Simulation summary

compound	space group	system	functional	result	experimental value
Zn2Al5	C2/m	Ni-on-Zn substitution, 1 in every 10 substituted	PBE	lattice constant a 9.535 Å; lattice constant b 2.832 Å; lattice constant c 8.333 Å; mean distance from the doped site to its 12 nearest neighbours 2.751 Å; change in volume per atom -1.672 %	-
CdHg2S3	P3m1	Sb-on-Hg substitution (site 1 of 2), 1 in every 8 substituted	PBEsol	lattice constant a 4.180 Å; lattice constant c 10.29 Å; mean distance from the doped site to its 4 nearest neighbours 2.658 Å; change in volume per atom 2.639 %	-
K2NiF6 (potassium hexafluoronickelate(IV))	Fm-3m	-	r2SCAN	lattice constant a 8.017 Å; density 3.234 g/cm³; mean distance to the nearest neighbour 2.019 Å; mean distance from K to its 12 nearest neighbours 2.843 Å	a = 8.124 Å (K2PtCl6 type)
ScTaO4 (scandium tantalate)	Cmc2_1	-	r2SCAN	lattice constant a 3.734 Å; lattice constant b 15.64 Å; lattice constant c 5.219 Å; density 6.317 g/cm³; mean distance to the nearest neighbour 1.957 Å; mean distance from Sc to its 7 nearest neighbours 2.260 Å	-
Cr5Te8	C2/m	Mn substituting for Cr (7-fold site), 1 in 10	LDA	lattice constant a 11.21 Å; lattice constant b 7.710 Å; lattice constant c 8.697 Å; mean distance from the doped site to its 7 nearest neighbours 2.667 Å; change in volume per atom -0.297 %	-
TaMoS2Se2	P3m1	Cl substituting for S (next to 3 Ta), 1 in 8	PBE+D3(BJ)	lattice constant a 3.286 Å; lattice constant c 12.40 Å; mean distance from the doped site to its 3 nearest neighbours 2.554 Å; change in volume per atom 0.196 %	-
ZrTa5C6	P-3m1	-	r2SCAN	lattice constant a 3.185 Å; lattice constant c 15.61 Å	-
ordered In0.5Ga0.5P	R3m	Hg-on-In substitution (site 1 of 2), 1 in every 8 substituted	PBEsol	lattice constant a 3.981 Å; lattice constant c 39.53 Å; mean distance from the doped site to its 4 nearest neighbours 2.488 Å; change in volume per atom -0.424 %	-
TiSi (titanium monosilicide)	-	(001) slab, around 10 Å in thickness	LDA	lattice constant a 3.590 Å; lattice constant b 6.402 Å; mean distance to the nearest neighbour 2.429 Å; height between the outermost atoms 9.039 Å	-
ordered InI0.25Cl0.75	-	two-dimensional (2D) nanosheet	PBE	lattice constant a 4.646 Å; mean distance to the nearest neighbour 2.920 Å; height between the outermost atoms 3.483 Å; mean distance from I to its 5 nearest neighbours 3.273 Å; mean distance from Cl to its 5 nearest neighbours 3.223 Å	-
TaAsCl	P-6m2	Te substituting for Cl, 1 in 8	PBE+D3(BJ)	lattice constant a 3.145 Å; lattice constant c 13.76 Å; mean distance from the doped site to its 3 nearest neighbours 2.773 Å; change in volume per atom 1.537 %	-
Ge4SiC	P3m1	-	PBE	lattice constant a 3.790 Å; lattice constant c 9.333 Å	-
HfSiC2	P3m1	Sb-on-Si substitution (site 2 of 2), 1 in every 8 substituted	PBEsol	lattice constant a 3.327 Å; lattice constant c 11.09 Å; mean distance from the doped site to its 4 nearest neighbours 2.149 Å; change in volume per atom 2.634 %	-
Na2HgO2	I4/mmm	Zn substituting for Na, 1 in 10	PBE	lattice constant a 3.418 Å; lattice constant c 13.57 Å; mean distance from the doped site to its 5 nearest neighbours 2.171 Å; change in volume per atom -2.401 %	-
MoSnSi	P3_212	-	PBEsol	lattice constant a 4.904 Å; lattice constant c 7.006 Å	-
Ga2Al2P3Sb	R3m	Te-on-Sb substitution, 1 in every 4 substituted	LDA	lattice constant a 3.956 Å; lattice constant c 38.68 Å; mean distance from the doped site to its 4 nearest neighbours 2.652 Å; change in volume per atom -0.006 %	-
ZrTiSi2	P21/m	Ta substituting for Zr, 25% Ta	LDA	lattice constant a 5.074 Å; lattice constant b 3.663 Å; lattice constant c 6.620 Å; mean distance from the doped site to its 7 nearest neighbours 2.649 Å; change in volume per atom -2.141 %	-
SnSi4C3Ge2	Cm	B-on-C substitution (site 1 of 3), 16.7% B-doped	PBE	lattice constant a 12.95 Å; lattice constant b 3.206 Å; lattice constant c 9.412 Å; mean distance from the doped site to its 3 nearest neighbours 1.964 Å; change in volume per atom 2.100 %	-
GaAs (gallium arsenide)	P3m1	Mn-on-Ga substitution, 1 in every 18 substituted	PBE	lattice constant a 4.059 Å; lattice constant c 6.705 Å; mean distance from the doped site to its 4 nearest neighbours 2.464 Å; change in volume per atom -0.176 %	-
InGaN2	P3m1	Cd substituting for Ga (site 3 of 3), 1 in 9	PBE	lattice constant a 3.421 Å; lattice constant c 16.77 Å; mean distance from the doped site to its 4 nearest neighbours 2.277 Å; change in volume per atom 1.880 %	-
W2As3	C2/m	Si substituting for As (site 2 of 3), 16.7% Si	PBE	lattice constant a 13.41 Å; lattice constant b 3.256 Å; lattice constant c 9.660 Å; mean distance from the doped site to its 4 nearest neighbours 2.566 Å; change in volume per atom -1.935 %	-
ZrNbSi2	Pmc2_1	-	PBE	lattice constant a 3.768 Å; lattice constant b 5.187 Å; lattice constant c 6.782 Å	-
LiGaAsI	R3m	-	PBE	lattice constant a 4.148 Å; lattice constant c 22.48 Å	-
ZnSnAl4O8	C2/m	N-on-O substitution (next to 3 Al), 12.5% N-doped	PBEsol	lattice constant a 10.14 Å; lattice constant b 5.927 Å; lattice constant c 5.824 Å; mean distance from the doped site to its 3 nearest neighbours 1.917 Å; change in volume per atom -2.244 %	-
rutile titanium dioxide	P4_2/mnm	Sb-on-Ti substitution, 1 in every 8 substituted	PBEsol	lattice constant a 4.618 Å; lattice constant c 2.976 Å; mean distance from the doped site to its 6 nearest neighbours 2.003 Å; change in volume per atom 2.196 %	-
Os3Sn15O14	Cm	N-on-O substitution (site 3 of 10), 1 in every 14 substituted	r2SCAN	lattice constant a 12.51 Å; lattice constant b 7.147 Å; lattice constant c 12.97 Å; mean distance from the doped site to its 3 nearest neighbours 2.032 Å; change in volume per atom 0.226 %	-
K2Mg5Sn3	I4/mmm	-	PBEsol	lattice constant a 4.928 Å; lattice constant c 23.34 Å	-
Ti2NbN3	I4/mmm	-	PBE	lattice constant a 3.052 Å; lattice constant c 12.91 Å; density 6.372 g/cm³; mean distance to the nearest neighbour 2.116 Å; shortest distance between two atoms 2.094 Å	-
GeSb2Se2Te2	-	two-dimensional (2D) nanosheet	PBE	lattice constant a 4.145 Å; mean distance to the nearest neighbour 2.880 Å; height between the outermost atoms 10.99 Å; mean distance from Ge to its 3 nearest neighbours 2.674 Å	-
pyrite iron(II) disulfide	Pa-3	-	r2SCAN	lattice constant a 5.403 Å	a = 5.415 Å (pyrite)
Cu2InGaO4	Pnnm	Cl-on-O substitution (next to 1 Cu, 1 Ga and 2 In), 12.5% Cl-doped	PBE	lattice constant a 5.805 Å; lattice constant b 11.89 Å; lattice constant c 3.165 Å; mean distance from the doped site to its 4 nearest neighbours 2.581 Å; change in volume per atom 6.164 %	-
K3LiGe4	Pnma	Na substituting for K (16-fold site), 1 in 12	PBEsol	lattice constant a 7.569 Å; lattice constant b 9.721 Å; lattice constant c 12.34 Å; mean distance from the doped site to its 16 nearest neighbours 3.783 Å; change in volume per atom -1.067 %	-